First-principles data

crystal & symmetry & functional & superconducting temperature by anisotropic Eliashberg theory in r2SCAN [K] \\
\hline
CsCl-type ZrRu & - & anisotropic Eliashberg theory in r²SCAN & 0.0 \\
YbAuBi & P63mc & anisotropic Eliashberg theory in r²SCAN & 0.0 \\
Ti3ON2 & Immm & anisotropic Eliashberg theory in r²SCAN & 21.7 \\
D023 titanium trialuminide & - & anisotropic Eliashberg theory in r²SCAN & 0.0 \\
Ti2Cu2SiP & P4mm & anisotropic Eliashberg theory in r²SCAN & 0.0 \\
LaRhH3 & Pm-3m & anisotropic Eliashberg theory in r²SCAN & 3.0 \\
ThBiSb & P4/nmm & anisotropic Eliashberg theory in r²SCAN & 0.0 \\
OsRhAs2 & P21/m & anisotropic Eliashberg theory in r²SCAN & 3.1 \\